Calculated properties

Compound  Case  Method  Remark  Result
ligand exchange [TaO(OH)3(H2O)2] + C2H6O2 → [Ta(C2H4O2)(OH)3(H2O)] + 2 H2O in water  ligand, in any protonation state: ethylene glycol  ωB97M-V/SMD//B3LYP-D4 with 12 explicit outer waters  not checked against measurements, and ωB97M-V/SMD's mean absolute error on binding constants is 1.8 log units  common logarithm of the reaction equilibrium constant at 25 °C 5.1; ΔrG° at 25 °C -29.4 kJ/mol
reaction of [WO2(OH)2(H2O)2] with H3PO4 in water to give [WO2(H2PO4)(OH)(H2O)2] and H2O  ligand, in any protonation state: phosphate  ωB97M-V/SMD//B3LYP-D4 with 12 explicit outer waters  not checked against measurements, and ωB97M-V/SMD's mean absolute error on binding constants is 1.8 log units  common logarithm of the reaction equilibrium constant at 25 °C 1.1; ΔrG° at 25 °C -6.3 kJ/mol
aqueous-phase ligand substitution ([CrO3(OH)]⁻ + Cl⁻ + H⁺ ⇄ [CrO3Cl]⁻ + H2O)  -  LC-ωPBE-D3(BJ)/SMD//B3LYP-D4 with no outer waters and a literature proton hydration energy  not checked against measurements, and ωB97M-V/SMD's mean absolute error on binding constants is 8.1 log units  common logarithm of the reaction equilibrium constant at 25 °C 10.1
reaction of [Si(OH)4] with C2H5NO2 in water to give [Si(C2H4NO2)(OH)3] and H2O  ligand, in any protonation state: acetohydroxamate  LC-ωPBE-D3(BJ)/SMD//B3LYP-D4 with no outer waters  not checked against measurements, and ωB97M-V/SMD's mean absolute error on binding constants is 8.1 log units  common logarithm of the reaction equilibrium constant at 25 °C -1.4
the aqueous equilibrium [B(OH)4]⁻ + HF ⇌ [BF(OH)3]⁻ + H2O  -  PBE0-D3(BJ)/SMD//B3LYP-D4 with 12 explicit outer waters  not checked against measurements, and ωB97M-V/SMD's mean absolute error on binding constants is 1.8 log units  common logarithm of the reaction equilibrium constant at 25 °C 4.8
formation of [AsCl(OH)2] and H2O from [As(OH)3], Cl⁻ and H⁺ in aqueous solution  -  LC-ωPBE-D3(BJ)/SMD//B3LYP-D4 with no outer waters and a literature proton hydration energy  not checked against measurements, and ωB97M-V/SMD's mean absolute error on binding constants is 8.1 log units  common logarithm of the reaction equilibrium constant at 25 °C 4.6
reaction of [Si(OH)4] with C2H6O2 in water to give [Si(C2H5O2)(OH)3] and H2O  ligand, in any protonation state: ethylene glycol  r²SCAN-D4/SMD//B3LYP-D4 with no outer waters  not checked against measurements, and ωB97M-V/SMD's mean absolute error on binding constants is 8.1 log units  common logarithm of the reaction equilibrium constant at 25 °C -1.7
binding of HF to [MoOF4(HF)] in water to give [MoF6(H2O)]  -  LC-ωPBE-D3(BJ)/SMD//B3LYP-D4 with no outer waters  not checked against measurements, and ωB97M-V/SMD's mean absolute error on binding constants is 8.1 log units  common logarithm of the reaction equilibrium constant at 25 °C -18.4
the aqueous equilibrium [NbO(OH)3(H2O)2] + NH3 ⇌ [NbO(NH3)(OH)3(H2O)] + H2O  -  r²SCAN-D4/SMD//B3LYP-D4 with no outer waters  not checked against measurements, and ωB97M-V/SMD's mean absolute error on binding constants is 8.1 log units  common logarithm of the reaction equilibrium constant at 25 °C 3.1
equilibrium in water between reactants [TeOF(OH)4]⁻ + HF and products [TeOF2(OH)3]⁻ + H2O  -  PBE0-D3(BJ)/SMD//B3LYP-D4 with 12 explicit outer waters  not checked against measurements, and ωB97M-V/SMD's mean absolute error on binding constants is 1.8 log units  common logarithm of the reaction equilibrium constant at 25 °C -2.0
aqueous equilibrium [MoO3(OH)]⁻ + C3H4O4 ⇌ [MoO2(C3H2O4)(OH)(H2O)]⁻  ligand, in any protonation state: malonate  ωB97M-V/SMD//B3LYP-D4 with no outer waters  not checked against measurements, and ωB97M-V/SMD's mean absolute error on binding constants is 8.1 log units  common logarithm of the reaction equilibrium constant at 25 °C 1.0; ΔrG° at 25 °C -5.6 kJ/mol
ligand exchange [WO2(OH)2(H2O)2] + C6H6O3 → [WO2(C6H5O3)(OH)(H2O)] + 2 H2O in water  ligand, in any protonation state: maltolate  DLPNO-CCSD(T)/CBS//B3LYP-D4 plus ωB97M-V/SMD solvation with no outer waters  not checked against measurements, and ωB97M-V/SMD's mean absolute error on binding constants is 8.1 log units  common logarithm of the reaction equilibrium constant at 25 °C 7.9
aqueous conversion of [MoO4]²⁻ to [MoO3(C9H6NO)(OH)]²⁻ by uptake of one neutral C9H7NO molecule  ligand, in any protonation state: 8-hydroxyquinolinate  PBE0-D3(BJ)/SMD//B3LYP-D4 with 12 explicit outer waters  not checked against measurements, and ωB97M-V/SMD's mean absolute error on binding constants is 1.8 log units  common logarithm of the reaction equilibrium constant at 25 °C -3.2
aqueous-phase ligand substitution step [TiO(H2O)5]²⁺ + H4SiO4 ⇄ [Ti(H3SiO4)(OH)(H2O)4]²⁺ + H2O  ligand, in any protonation state: silicate  r²SCAN-D4/SMD//B3LYP-D4 with no outer waters  not checked against measurements, and ωB97M-V/SMD's mean absolute error on binding constants is 8.1 log units  common logarithm of the reaction equilibrium constant at 25 °C 1.9
the aqueous equilibrium [NbO(O2)(OH)2(H2O)2]⁻ + H2O2 ⇌ [NbO(O2)2(H2O)2]⁻ + 2 H2O  ligand, in any protonation state: peroxide  ωB97M-V/SMD//B3LYP-D4 with 12 explicit outer waters  not checked against measurements, and ωB97M-V/SMD's mean absolute error on binding constants is 1.8 log units  common logarithm of the reaction equilibrium constant at 25 °C 5.4; ΔrG° at 25 °C -31.1 kJ/mol
equilibrium in water between reactants [SbF3(OH)3]⁻ + HF and products [SbF4(OH)2]⁻ + H2O  -  ωB97M-V/SMD//B3LYP-D4 with no outer waters  not checked against measurements, and ωB97M-V/SMD's mean absolute error on binding constants is 8.1 log units  common logarithm of the reaction equilibrium constant at 25 °C 5.8; ΔrG° at 25 °C -33.3 kJ/mol